r²SCAN predicts that a Zn atom (bonded to 4 O; 2.76 Å from the defect) at interstitial H (charge -1; as H on metal; nearest metals In at 2.0 Å, In at 2.0 Å, Zn at 2.8 Å, In at 2.9 Å and In at 3.8 Å) in amorphous In-Zn oxide (In:Zn = 1:1) (remark: such values missed their lab check; a learned potential made the glass; usually not the lowest form at this charge) has a ⁶⁷Zn quadrupolar coupling constant C_Q of -20.1 MHz and an EFG asymmetry parameter η of 0.23.

LAK on r2SCAN geometries gives a Zn atom (bonded to 4 O at 1.91 to 2.03 Å) in amorphous InGaZnO4 (defect-free, quenched sample 6) (remark: such values missed their lab check; a learned potential made the glass) a ⁶⁷Zn quadrupolar coupling constant C_Q of 20.9 MHz.

r²SCAN gives a Zn atom (bonded to 4 O; 3.66 Å from the defect) at interstitial H (charge -1; as a hydroxyl; nearest metals Zn at 2.3 Å, Zn at 2.4 Å, Ga at 2.5 Å, Zn at 2.5 Å and Zn at 2.6 Å) in amorphous Ga-Zn oxide (Ga:Zn = 1:5) (remark: such values missed their lab check; a learned potential made the glass; it may ionize in a larger cell; metals trap two of the electrons, and in HSE06 such forms are almost never as stable as charge +1; includes a lasting rearrangement of the glass) a ⁶⁷Zn quadrupolar coupling constant C_Q of 29.2 MHz and an EFG asymmetry parameter η of 0.34.

r2SCAN with semicore states gives a Zn atom (bonded to 5 O at 2.02 to 2.20 Å) in amorphous indium gallium zinc oxide with an atomic ratio of In:Ga:Zn = 4:2:3 (no defects, quench #1) (remark: such values missed their lab check; a learned potential made the glass) a ⁶⁷Zn quadrupolar coupling constant C_Q of 15.1 MHz.

LAK on r2SCAN geometries predicts that a Zn atom (bonded to 4 O; 2.45 Å from the defect) at interstitial H (charge +1; as a hydroxyl; nearest metals Ga at 2.4 Å, Zn at 2.5 Å, Ga at 2.9 Å, In at 3.0 Å and In at 3.0 Å) in amorphous indium gallium zinc oxide with an atomic ratio of In:Ga:Zn = 1:3:2 (remark: such values missed their lab check; a learned potential made the glass; the sign means little, as η is near 1) has a ⁶⁷Zn quadrupolar coupling constant C_Q of -10.3 MHz.

r²SCAN predicts that a Zn atom (bonded to 4 O; 2.55 Å from the defect) at interstitial H (charge +1; as a hydroxyl; nearest metals Zn at 2.4 Å, Zn at 2.6 Å, In at 2.7 Å, In at 2.9 Å and Zn at 3.0 Å) in amorphous indium gallium zinc oxide with an atomic ratio of In:Ga:Zn = 5:1:6 (remark: such values missed their lab check; a learned potential made the glass) has a ⁶⁷Zn quadrupolar coupling constant C_Q of -24.5 MHz and an EFG asymmetry parameter η of 0.70.

r²SCAN predicts that a Zn atom (bonded to 5 O; to 4 O without the defect; 3.09 Å from the defect) at an O vacancy (charge 0; the missing O was bonded to 2 In, 1 Ga and 1 Zn; nearest metals Zn at 1.5 Å, In at 1.9 Å, Ga at 2.5 Å, In at 2.6 Å and Zn at 3.1 Å) in amorphous indium gallium zinc oxide with an atomic ratio of In:Ga:Zn = 2:1:2 (remark: such values missed their lab check; a learned potential made the glass) has a ⁶⁷Zn quadrupolar coupling constant C_Q of 16.9 MHz and an EFG asymmetry parameter η of 0.85.

LAK on r2SCAN geometries gives a Zn atom (bonded to 4 O; 3.19 Å from the defect) at interstitial H (charge -1; as H on metal; nearest metals Zn at 1.7 Å, In at 1.9 Å, Zn at 2.3 Å, Zn at 2.9 Å and Ga at 3.1 Å) in amorphous In-Ga-Zn oxide (In:Ga:Zn = 1:1:2) (remark: such values missed their lab check; a learned potential made the glass; usually not the lowest form at this charge; includes a lasting rearrangement of the glass) a ⁶⁷Zn quadrupolar coupling constant C_Q of 26.1 MHz.